{"compound": "TaF5* → TaF4* + F* step on Al-terminated Al3Ta(110) at a C2H5 precoverage of 5.0 nm⁻²", "system": "1.4 nm² cell", "method": "rev-vdW-DF2", "remark": "this method missed its lab check on clean surfaces' barriers; the layer rearranges into a higher form than its reference, and a lower one may exist", "forward activation barrier from the adsorbed reactant [eV]": 0.16, "E_a,app (from the gas-phase reactant) [eV]": -0.53, "transition-state energy relative to that on the clean surface, both referenced to the gas phase [eV]": 1.57}
{"compound": "Pca2_1 Hf0.5Zr0.5O2 (100) slab in vacuum (6 cation layers)", "system": "polar axis c, Hf and Zr in alternate planes, with 1 HCl taken up on each face per 26 Å² cell", "method": "PBEsol on r²SCAN+rVV10 geometries", "remark": "not checked against measurements; the bare film is only metastable", "integral adsorption energy per HCl, starting from the uncovered film (negative for exothermic uptake) [eV]": -1.604}
{"compound": "amorphous gallium zinc oxide with an atomic Ga:Zn ratio of 1:5", "system": "O atom (of a hydroxyl; neighbours Zn at 2.01 Å (which has 4 O), Zn at 2.09 Å (4 O), Zn at 2.18 Å (4 O); H at 0.969 Å; 0.97 Å from the defect) at interstitial H (charge +1; as a hydroxyl; nearest metals Zn at 2.6 Å, Zn at 2.7 Å, Zn at 2.8 Å, Zn at 3.0 Å and Zn at 3.0 Å), 1 eV broadening, energy scale calibrated to ZnO's measured peak", "method": "r²SCAN with a full core hole", "remark": "not checked against measurements; a learned potential made the glass; includes a lasting rearrangement of the glass", "peak absorption cross section at the oxygen K edge (1st peak out of 2) [Mb]": 1.42, "σ_abs at O K-edge peak 2 of 2 [Mb]": 0.44}
{"compound": "the first transition state in the aqueous cleavage of the Si-N bond of Si(NH2)3-NH2 (a cluster model of silicon nitride) by F⁻", "system": "no further explicit waters, etchant at 1 mol/L, associative path; at this point: Si-F forms", "method": "ωB97M-V/SMD//B3LYP-D4", "Wiberg bond order (WBO) of the silicon–nitrogen bond to the leaving group": 0.76, "net atomic charge of the silicon centre from intrinsic atomic orbitals [e]": 1.73, "IAO charge on the leaving N [e]": -1.06, "forming-bond Si–F Wiberg index": 0.17}
{"compound": "amorphous mixed oxide of indium, gallium and zinc in the atomic proportions 4:1:1", "system": "O atom (neighbours Ga at 1.90 Å (which has 4 O), In at 2.23 Å (5 O), In at 2.26 Å (6 O), In at 2.28 Å (6 O); 3.59 Å from the defect) at an O vacancy with one H 4.2 Å away (charge -1; as H on metal; the missing O was bonded to 1 In and 2 Ga; the metals nearest to the vacant site are Zn at 1.7 Å, In at 1.8 Å, In at 2.3 Å, In at 2.4 Å and Ga at 3.5 Å)", "method": "HSE06 ΔSCF on r²SCAN geometries", "remark": "not checked against measurements; a learned potential made the glass; metals trap two of the electrons, and in HSE06 such forms are almost never as stable as charge +1; without the cell's charged background, about 0.2 eV higher per unit of positive charge", "O 1s core-level binding energy shift relative to the O average in the defect-free film [eV]": -0.25}
{"compound": "B-Nb2O5", "space_group": "C2/c", "system": "platinum substituting for niobium (Pt_Nb)", "method": "r2SCAN", "Pt–O nearest-neighbour bond length for charge +2 [Å]": 1.85, "displacement of Pt from the lattice site in charge state +2 [Å]": 0.21, "Pt–O nearest-neighbour bond length for charge +1 [Å]": 1.83, "displacement of Pt from the lattice site in charge state +1 [Å]": 0.20, "Pt–O nearest-neighbour bond length for charge 0 [Å]": 1.90, "displacement of Pt from the lattice site in charge state 0 [Å]": 0.21}
{"compound": "gaseous Pd(CO)2", "system": "name: dicarbonylpalladium", "method": "binary-encounter-Bethe (BEB) theory on G0W0 levels//ωB97X-D3(BJ)", "remark": "not checked against measurements", "total electron-impact ionization cross section at 70 eV [Å²]": 12.7, "total electron-impact ionization cross section at 100 eV [Å²]": 12.7, "total electron-impact ionization cross section at 200 eV [Å²]": 10.8, "total electron-impact ionization cross section at 500 eV [Å²]": 6.68, "total electron-impact ionization cross section at 1000 eV [Å²]": 4.15}
{"compound": "amorphous SiOCN with 11 at.% H (Si40O40N18C10H14 model)", "system": "reaction Si-O + HCl → Si-Cl + H-O of one molecule with one Si-O bond, at one 1.63 Å bond picked for a low transition state and for a low product, with the attacked Si bonded to 4 O, and the leaving O to 2 Si at an angle of 144° to the bond", "method": "PBE0-D3(BJ) on r²SCAN+rVV10 geometries", "remark": "the glass is a bond-switching model", "theoretical band gap at Γ of the host cell before the molecule is added [eV]": 6.46, "theoretical band gap E_g of the simulation cell (Γ point, pre-reactive complex) [eV]": 6.46, "theoretical Γ-point band gap of the cell at the transition state [eV]": 6.46, "theoretical product-state energy gap of the cell at the Gamma point [eV]": 6.45}
{"compound": "α-cristobalite SiO2(101) with 4.9 single silanols per nm²", "system": "V atom (in ClOV; bonded to O and Cl, and to 2 O of the surface) of the adsorbed product of the step O-VOCl2* + H → O-VOCl* + HCl (earlier: VOCl3 binds at O-H and loses Cl as HCl), coverage 0.61 per nm²", "method": "r²SCAN on r²SCAN+rVV10 geometries", "remark": "the product may have lower forms", "Bader charge on V in the ground state [e]": 1.98, "V local magnetic moment (spin part, ground state) [μB]": 0.98}
{"compound": "monoclinic HfO2", "space_group": "P21/c", "system": "Nb on Hf's site next to a vacancy of O, charge -2, spin 1/2, on the O site with 4 Hf at a mean 2.20 Å, about C1 symmetry, nucleus: O with 2 Hf at 2.01 to 2.02 Å and 1 Nb at 2.08 Å, 2.08 Å from the atom with the most spin", "method": "DD-PBE0 on HSE06 geometries", "remark": "the sign means little, as η is near 1", "¹⁷O nuclear quadrupole coupling e²Qq/h [MHz]": -1.00}
{"compound": "AlN", "system": "titanium–zirconium defect pair (Ti_Al–Zr_Al), charge +1, spin 1/2, about Cs symmetry", "method": "HSE06", "total net spin on aluminum atoms [electrons]": 0.05, "total net spin on nitrogen atoms [electrons]": 0.10, "total net spin on titanium atoms [electrons]": 0.81, "total net spin on zirconium atoms [electrons]": 0.04}
{"compound": "HfO2-on-SiO2 bilayer on Si(001), structural model 2", "system": "added F atom (bonded to 1 Si at 1.60 Å; 0.7 Å into the amorphous SiO2 from the Si/SiO2 interface at the channel's upper face) at a Si dangling bond (backed by two Si and one O) with added F (charge 0; 0.1 Å into the amorphous SiO2 from the Si/SiO2 interface at the channel's upper face) in a stack", "method": "PBEsol ΔSCF on HSE06 geometries", "remark": "atoms' shifts narrowly missed their lab check; one small model of the interface", "F 1s BE (vs. Si VBM, calibrated to one measured peak) [eV]": 685.85}
{"compound": "zinc-blende InSb", "space_group": "F-43m", "system": "K on In's site", "method": "r²SCAN+rVV10 with HSE06 band edges", "remark": "a further charge may be stable; this method missed its lab check", "only thermodynamically stable charge state [e]": 0.00}
{"compound": "hexagonal TaN", "space_group": "P-62m", "system": "cobalt substituting for nitrogen (Co_N)", "method": "RPBE on r²SCAN geometries", "remark": "not checked against measurements; may not be converged with the cell's size", "Co impurity formation energy, referenced to bulk Co and N2 [eV]": 5.60}
{"compound": "interstitial-type H defect near the boundary of non-crystalline La2O3 on non-crystalline HfO2", "system": "0.7 Å into the amorphous La2O3 from interface 1, bonded to 1 O at charge +1, bonded to 1 Hf + 2 La at charge -1, Fermi level at the VBM of amorphous La2O3, against H2 molecules", "method": "r2SCAN", "remark": "one site in one model; not checked against measurements", "formation energy, charge state 0 [eV]": 2.15}
{"compound": "single H atom with free-standing graphene containing one Stone-Wales defect", "method": "r²SCAN+rVV10", "remark": "r2SCAN+rVV10 missed the one such barrier measured; bonds of the sheet break open", "TS energy for crossing the sheet (free-atom reference) [eV]": 1.04, "energy at the through-sheet transition state with respect to half a H2 molecule [eV]": 3.36, "ΔE_TS (permeation, pristine-sheet adatom reference) [eV]": 1.89}